Simulation summary

| Crystal | Space group | System | Functional | Calculated band gap E$_g$ [eV] | measured |
|---|---|---|---|---|---|
| GaSiO3 | P-31m | - | HLE16 | 4.46 | - |
| H (hydrogen) | I4/mmm | at p = 3 GPa | HISS | 10.17 | H2 (solid, P63/mmc): optical gap 10.9 eV (electronic excitation threshold at zero pressure) |
| RbYSeTe | R3m | - | mTASK | 3.04 | - |
| CSi$_3$ | P-3m1 | - | r2SCAN | 0.00 | - |
| Mg$_2$CdZn$_3$Te$_6$ | P3m1 | - | GW (G0W0@HSE06) | 2.55 | - |
| RhCuAl$_3$ | I4mm | cell parameters taken from AgCuAl$_3$ | r2SCAN | 0.00 | - |
| MgS (magnesium sulphide) | P6$_3$/mmc | cell parameters taken from MgSe | r2SCAN | 3.32 | - |
| ZrSi5N8 | R-3m | - | r2SCAN | 2.16 | - |
| Cs$_2$AgAuTe$_2$ | P-6m2 | +0.5% [0001] uniaxial strain | r2SCAN50 | 2.65 | - |
| L12 Fe$_3$Ga | - | (001) in-plane biaxial strain of +2%, no out-of-plane cell relaxation | vdW-DF2 | 0.00 | - |
| LiAlO2 | I-42d | on the lattice of LiGaO2 | HSE06 | 6.53 | - |
| Ti$_3$TaGe$_2$ | P2/m | - | HSE12s+SOC | 0.00 | - |
| K$_2$Na$_2$PbO$_4$ | C2/m | - | PBEsol | 1.06 | - |
| Ni$_3$SnN | Pm-3m | (111) in-plane biaxial strain of +3%, no out-of-plane cell relaxation | HSE06 | 0.00 | - |
| Pb$_4$S$_3$Se | I4/mmm | - | r2SCAN50+SOC | 1.74 | - |
| Ta$_6$Te$_3$S | Amm2 | uniaxial strain ∥ [010]: -3%, transverse dimensions constant | r2SCAN+D3(BJ) | 0.00 | - |